Simulation summary

With HSE06 on r2SCAN geometries, we obtain for Ge (Fd-3m) with Si on 1.56% of the Ge sites (6.8×10²⁰ cm⁻³) (periodic array of neutral dopants, at the undoped r2SCAN lattice, no spin-orbit coupling, conduction band edge taken at L) (remark: this method missed its lab check; the band edge that is followed isn't the host's outermost in this method) a calculated Δ(EC − EV) on doping for the host-like band edges of 0.013 eV.
Calculations on the reaction GeH4(g) → GeH3* + H* (dissociative adsorption; GeH3 goes to the Ga atom and H to the Si atom) at the two atoms of one dimer (bare Si and bare Ga) on clean Si(001)-2×1 (2.36 nm² cell) with HSE06-D3(BJ)//r2SCAN+rVV10 (remark: not checked against measurements) yield a pre-reaction adsorption energy, negative when bound of -0.51 eV and an E(product) − E(separated reactants) of -1.68 eV.
With HSE06, we obtain for interstitial O in amorphous In-Ga-Zn oxide (In:Ga:Zn = 3:1:2) (at a site where it rests at charge 0 as a peroxide ion, with O bonded to Zn at 2.02 Å, and O bonded to Zn at 1.93 Å, Ga at 1.98 Å, In at 2.39 Å) (remark: a learned potential made the glass; not checked against measurements, and a related check on crystals missed; a single hole may be bound too weakly; one site in one model) a defect correlation energy U_eff of -0.41 eV.
Calculations on complex of one Al atom on an Ti site and one Ti vacancy in TiAl3 [#139] (TiAl3 prototype, Pearson symbol tI8) with PBEsol + transition-state theory with r2SCAN vibrations (remark: the same calculation in r2SCAN missed its lab check on diffusion in compounds) yield a log10(D_defect,c / cm² s⁻¹) at 300 °C of -36.2.